DFT results

Calculations on the (0001) surface of Cr2Ta2S7 in P3 with r2SCAN meta-GGA yield a surface energy of 0.5 J/m2. Calculations on the (001) surface of Ca<sub>2</sub>Hf<sub>9</sub>P<sub>12</sub> in C2/m, #12 with r2SCAN meta-GGA yield a surface energy of 0.9 J/m2. With r2SCAN meta-GGA, we obtain for the (0001) surface of Hf<sub>3</sub>Zr<sub>4</sub>TaC<sub>4</sub>N<sub>4</sub> in P6<sub>3</sub>/mmc, #194 a surface energy of 2.9 J/m2. Calculations on the (0001) surface of Ca3Pb3Bi6Te16 in R-3m with r2SCAN+rVV10 yield a surface energy of 0.2 J/m2. Calculations on the (20-21) surface of Pt<sub>2</sub>B in P6<sub>3</sub>/mmc, #194 with r2SCAN meta-GGA yield a surface energy of 1.3 J/m2. With r2SCAN+rVV10, we obtain for the (100) surface of Ti<sub>5</sub>Ru<sub>8</sub>Sn<sub>3</sub> in Pm-3m, #221 a surface energy of 3.0 J/m2. Calculations on the (001) surface of Rb2HgCd2Te4 in Ibam with r2SCAN+rVV10 yield a surface energy of 0.3 J/m2. With r2SCAN meta-GGA, we obtain for the (210) surface of NbCoSi in Pnma, #62 (spin-restricted) a surface energy of 2.7 J/m2.